Calculated properties

HSE06 + spin-orbit coupling gives p-type transport in Sr3BO3As in P63/mmc a Seebeck coefficient at 900 K (doping 1e+18 per cm³) of 772 μV/K, a Seebeck coefficient at 900 K (doping 1e+19 per cm³) of 574 μV/K, a Seebeck coefficient at 900 K (doping 1e+20 per cm³) of 375 μV/K and a Seebeck coefficient at 900 K (doping 1e+21 per cm³) of 178 μV/K.
HSE06 + spin-orbit coupling predicts that p-type transport in CaKF3 in Pnma (remark: The holes are so heavy that they may hop rather than move in bands, which the calculation assumes) has a Seebeck coefficient at 900 K (doping 1e+18 per cm³) of 976 μV/K, a Seebeck coefficient at 900 K (doping 1e+19 per cm³) of 778 μV/K, a Seebeck coefficient at 900 K (doping 1e+20 per cm³) of 580 μV/K and a Seebeck coefficient at 900 K (doping 1e+21 per cm³) of 382 μV/K.